{"formula": "RuAl", "sg": "Pm-3m", "case": "Cr on Al's site, rich limits set by the pure elements or spontaneous vacancies, ignoring other compounds", "xc": "r²SCAN", "remark": "not checked against measurements", "solution energy (Ru-rich, Cr from bulk Cr) [eV]": -0.07, "solution energy (Al-rich, Cr from bulk Cr) [eV]": 1.36}